Simulation summary

crystal; case; method; remark; thermochemical threshold at 0 K [eV]
the gas-phase dissociative electron attachment e⁻ + SiF3(OEt) → SiF2(OEt)⁻ + F; -; B2GP-PLYP-D3(BJ)//ωB97X-D3(BJ); not checked against measurements; 5.04
the gas-phase dissociative electron attachment e⁻ + Ag(C2H4) → Ag⁻ + C2H4; -; CCSD(T)//ωB97X-D3(BJ); not checked against measurements; -1.19
gas-phase dissociative electron attachment e⁻ + SiHEt3 → SiEt3 + H⁻; -; ωB97M-V//ωB97X-D3(BJ); not checked against measurements; 3.29
H⁻ production by DEA to gas-phase AlHCl with AlCl as the neutral fragment; -; CCSD(T)//ωB97X-D3(BJ); not checked against measurements; 0.76
gas-phase dissociative electron attachment e⁻ + AsCl2(OtBu) → AsCl2⁻ + OtBu; -; PBE0-D3(BJ)//ωB97X-D3(BJ); "not checked against measurements; a ground state's spin is unsure"; 1.32
AlCl(OCH2CF3)⁻ formation by electron attachment to gas-phase AlCl2(OCH2CF3) with loss of a neutral chlorine atom; -; r2SCAN-D4//ωB97X-D3(BJ); not checked against measurements; 2.94
Cl⁻ production by DEA to gas-phase CClBrI with CBrI as the neutral fragment; -; B2GP-PLYP-D3(BJ)//ωB97X-D3(BJ); not checked against measurements; -0.45
the gas-phase dissociative ionization e⁻ + CH2(SiH3)2 → SiH3CH2SiH2⁺ (rearranged) + H + 2 e⁻; parent molecule: 1,3-disilapropane; ωB97M-V//ωB97X-D3(BJ); not checked against measurements; 10.44
gas-phase reaction e + GaCl3(C2H4) → GaCl2(C2H4) + Cl⁺ + 2e; -; PBE0-D3(BJ)//ωB97X-D3(BJ); not checked against measurements; 16.94
the gas-phase ion-pair formation e⁻ + BMe(NEtMe) → B(NEtMe)⁺ + CH3⁻ + e⁻; -; PBE0-D3(BJ)//ωB97X-D3(BJ); not checked against measurements; 10.94
YHCl⁻ formation by electron attachment to gas-phase YHCl2 with loss of a neutral chlorine atom; -; B2GP-PLYP-D3(BJ)//ωB97X-D3(BJ); not checked against measurements; 4.20
gas-phase dissociative electron attachment e⁻ + WO2Et2 → WO2Et⁻ (rearranged) + C2H5; -; B2GP-PLYP-D3(BJ)//ωB97X-D3(BJ); not checked against measurements; 0.27